First-principles data

According to HSE12s, a (010) slab of copper cadmium gallium sulfide CuCdGaS₃ (space group Cm, No. 8) (film thickness 3.8 Å) has an ionization energy of 6.21 eV.
At the DFT (LDA) level, an Al1 Ca1 H1 Si1(11-20) slab (space group P3m1, No. 156) (film thickness 4.1 Å) shows an ionization energy of 4.18 eV.
At the HSEsol level, the (101) surface of Rb2TeBr6 (space group I4/m) (6.2 Å film) shows an ionization energy of 6.68 eV.
According to hybrid DFT (HSE06), a (100) slab of strontium gallium aluminum selenide SrGaAlSe₄ (space group P4/nbm, No. 125) (film thickness 15.3 Å) has an ionization energy of 6.70 eV.
According to DFT (r2SCAN), a Ga5 N2 P3(100) slab (space group Imm2, No. 44) (film thickness 5.4 Å) has an ionization energy of 5.38 eV.
At the DFT (LDA) level, an As1 F5 Fr2 O1(100) slab (space group I4mm, No. 107) (film thickness 9.5 Å) shows an ionization energy of 6.04 eV.
At the DFT (r2SCAN) level, a (100) slab of bismuth vanadate (BiVO₄) (space group C2, No. 5) (film thickness 6.3 Å) shows an ionization energy of 8.22 eV.
At the hybrid DFT (HSE06) level, a (11-20) slab of calcium magnesium oxide Ca₂MgO₃ (space group P-3m1, No. 164) (film thickness 8.1 Å) shows an ionization energy of 4.63 eV.
Experimentally, SnS2 (P-3m1) has an ionisation energy of 6.44 eV (single crystal, 300 K, slight surface contamination, possible band bending, XPS). At the rev-vdW-DF2 level, a sheet of 2H-tin disulfide (space group P-3m1, No. 164) (3-layer stack) shows an ionization energy of 6.85 eV.
At the DFT (r2SCAN) level, a (001) slab of yttrium iron fluoride YFeF₆ (space group Fm-3m, No. 225) (film thickness 8.2 Å) shows an ionization energy of 8.46 eV.
According to hybrid DFT (HSE06), a (110) film of barium palladium sulfide BaPdS₂ (~11 Å thick) has an ionization energy of 4.14 eV.
According to HSEsol, the (100) surface of Ca2Pb (space group Pnma) (7.4 Å film) has an ionization energy of 3.06 eV.